DFT results

1. reaction SiHCl3* → SiHCl2* + Cl* on Si-terminated IrSi(011) (axes b < a < c) precovered with 7.6 Cl per nm², 1.57 nm² cell: harmonic transition-state theory on optB88-vdW//rev-vdW-DF2 (remark: the same calculation in rev-vdW-DF2 missed its lab check on clean surfaces' barriers; the layer rearranges into a higher form than its reference, and a lower one may exist; may be too fast, as any rise to the separated fragments isn't counted) log10 k_fwd (s⁻¹) at 200 °C -8.6, log10 k_fwd (s⁻¹) at 300 °C -5.1, log10 k_fwd (s⁻¹) at 400 °C -2.6, log10 of the reactive sticking probability at 300 °C, assuming no blocking by the layer -17.4